| Crystal | Symmetry | Case | Theory | DOS within ~0.2 eV of E_F [states/eV per atom] | E(ε) − E(0) [meV/atom] | Stress along the uniaxial loading direction (positive for tension) [GPa] |
|---|---|---|---|---|---|---|
| Ta4 W1 | No. 166 | uniaxially strained by -4.5% along [11-20], zero transverse strain | SOGGA | 0.988 | 39.71 | -16.94 |